Computed values

RPBE-D3//r2SCAN+rVV10 gives NMe3 adsorbed on α-cristobalite SiO2(101) with 4.9 single silanols per nm² (coverage 0.61 per nm², intact) (remark: the same calculation in r2SCAN+rVV10 missed its lab check) an adsorption energy (negative if bound) of -0.84 eV.
vdW-DF2 gives Ti(OiPr)4 adsorbed on bare W(110) (molecular adsorption, coverage 0.67 nm⁻²) (remark: the same calculation in r2SCAN+rVV10 missed its lab check) an adsorption energy (negative if bound) of -2.22 eV.
HSE06-D3//r2SCAN+rVV10 gives HF adsorbed on amorphous Al2O3 with 7.2 OH per nm² (coverage 0.90 per nm², intact) (remark: not checked against measurements; one small patch, and a learned potential made the glass; the surface is metastable, as it has a lower form; at best metastable, as a reacted form is lower in r2SCAN+rVV10) an adsorption energy (negative if bound) of -0.86 eV.
vdW-DF2 gives RuO4 on the bare iridium (111) surface (molecular adsorption, coverage 0.98 nm⁻²) (remark: the same calculation in r2SCAN+rVV10 missed its lab check; at best metastable, as a reacted form is lower in r2SCAN+rVV10) an adsorption energy (negative if bound) of -2.30 eV.
optB88-vdW//rev-vdW-DF2 gives Mo(N(CH3)2)4 adsorbed on Si-terminated tetragonal MoSi2(112) precovered with 3.6 N(CH3)2 per nm² (periodic surface cell of 1.65 square nanometres) (remark: the same calculation in rev-vdW-DF2 missed its lab check on clean surfaces) an adsorption energy (negative if bound) of -0.97 eV.
RPA@PBEsol//r2SCAN+rVV10 predicts that AlMe2Cl adsorbed on θ-TaN(0001), with a full layer of NH in the places of the next N (molecular adsorption, coverage 1.12 nm⁻²) (remark: not checked against measurements; an idealized termination; counts from the monomer, though the vapour can be largely dimers) has an adsorption energy (negative if bound) of -0.97 eV.
HSE06-D3//r2SCAN+rVV10 predicts that Ta(NtBu)(NEt2)3 adsorbed on Si0.5Ge0.5(100)-(2×1), with one H on each dimer atom (molecular adsorption, coverage 0.41 nm⁻²) (remark: not checked against measurements; one random arrangement of the alloy) has an adsorption energy (negative if bound) of -1.02 eV.
RPA@PBEsol//r2SCAN+rVV10 gives acetic acid adsorbed on Ru(0001), with a quarter layer of O in hcp hollows (2×2) (molecular adsorption, coverage 0.99 nm⁻²) (remark: not checked against measurements) an adsorption energy (negative if bound) of -1.06 eV.
rev-vdW-DF2//r2SCAN+rVV10 predicts that RuCpEt(CO)2 adsorbed on Si(100)-(2×1), with one Cl on each dimer atom (molecular adsorption, coverage 0.85 nm⁻²) (remark: not checked against measurements) has an adsorption energy (negative if bound) of -0.44 eV.
RPBE//rev-vdW-DF2 predicts that SiH2Cl2 on the Si/Ti-terminated C54 TiSi2(131) surface (a < b < c setting) (remark: the same calculation in rev-vdW-DF2 missed its lab check; some starts fell apart, so it may be short-lived) has an adsorption energy (negative if bound) of -0.65 eV and a formation energy (against HCl(g), SiH4(g) and H2(g)) of -2.08 eV.
RPBE-D3//r2SCAN+rVV10 predicts that HCl adsorbed on monolayer WSe2 (freestanding) (molecular adsorption, coverage 0.66 nm⁻²) (remark: not checked against measurements) has an adsorption energy (negative if bound) of -0.20 eV.
optB88-vdW//rev-vdW-DF2 predicts that SiI2 adsorbed on Si-terminated TaSi2(10-12) (remark: the same calculation in rev-vdW-DF2 missed its lab check; some starts fell apart, so it may be short-lived) has an adsorption energy (negative if bound) of -2.19 eV and a formation energy (against HI(g), SiH4(g) and H2(g)) of -2.31 eV.